{"formula": "ZrTiS2Se2", "sg": "P3m1", "case": "-3% biaxial strain in the (0001) plane", "xc": "PBE+D3(BJ)", "lattice constant a [Å]": 3.453, "lattice constant c [Å]": 11.72, "density [g/cm³]": 4.955, "mean distance to the nearest neighbour [Å]": 2.506, "shortest distance from Zr to its first shell of neighbours [Å]": 2.507, "longest distance from Zr to its first shell of neighbours [Å]": 2.651}
{"formula": "tetragonal ordered Zr₀.₇₅Hf₀.₂₅O₂", "sg": "#115", "case": "(001) biaxial strain, ε = +0.75%", "xc": "PBEsol", "lattice constant a [Å]": 3.605, "lattice constant c [Å]": 10.30, "density [g/cm³]": 7.199, "mean distance to the nearest neighbour [Å]": 2.079, "shortest distance from O to its first shell of neighbours [Å]": 2.071, "longest distance from O to its first shell of neighbours [Å]": 2.082}
{"formula": "SnGeSSe", "sg": "Pm", "case": "-1% biaxial strain in the (001) plane", "xc": "rev-vdW-DF2", "lattice constant a [Å]": 8.748, "lattice constant b [Å]": 3.904, "lattice constant c [Å]": 11.17, "density [g/cm³]": 5.264, "mean distance to the nearest neighbour [Å]": 2.580, "shortest distance from Se to its first shell of neighbours [Å]": 2.582}
{"formula": "tetragonal RuCoNiSi₆", "sg": "#107", "case": "at a pressure of 6 GPa", "xc": "PBEsol", "lattice constant a [Å]": 3.737, "lattice constant c [Å]": 16.69, "density [g/cm³]": 5.519, "mean distance to the nearest neighbour [Å]": 2.297}
{"formula": "hcp Sn", "sg": "P63/mmc", "case": "at 1.5 GPa", "xc": "PBE", "lattice constant a [Å]": 3.376, "lattice constant c [Å]": 5.424, "density [g/cm³]": 7.362, "mean distance to the nearest neighbour [Å]": 3.340, "shortest distance from Sn to its first shell of neighbours [Å]": 3.340, "longest distance from Sn to its first shell of neighbours [Å]": 3.376, "measured": "Sn (A5, I41/amd) at ambient pressure: density 7.3 g/cm³ (298 K)"}
{"formula": "trigonal HfTi₂N₃", "sg": "#164", "xc": "PBE", "lattice constant a [Å]": 3.092, "lattice constant c [Å]": 7.492, "density [g/cm³]": 8.464, "mean distance to the nearest neighbour [Å]": 2.166}
{"formula": "orthorhombic NiZnN₂Cl₂", "sg": "#38", "case": "at a pressure of 4 GPa", "xc": "rev-vdW-DF2", "lattice constant a [Å]": 3.398, "lattice constant b [Å]": 3.240, "lattice constant c [Å]": 15.41, "density [g/cm³]": 4.365, "mean distance to the nearest neighbour [Å]": 1.975, "shortest distance from Cl to its first shell of neighbours [Å]": 1.962}
{"formula": "tetragonal sodium metaniobate", "sg": "#127", "case": "(110) biaxial strain, ε = -1%", "xc": "PBE", "lattice constant a [Å]": 5.512, "lattice constant c [Å]": 3.943, "density [g/cm³]": 4.544, "mean distance to the nearest neighbour [Å]": 2.086, "shortest distance from Na to its first shell of neighbours [Å]": 2.504, "longest distance from Na to its first shell of neighbours [Å]": 3.079, "measured": "unstrained NaNbO3 (orthorhombic, Pbcm): density 4.55 g/cm³; unstrained NaNbO3 (phase II, tetragonal, P4/mbm): a = 5.564, c = 3.943 Å (873 K)"}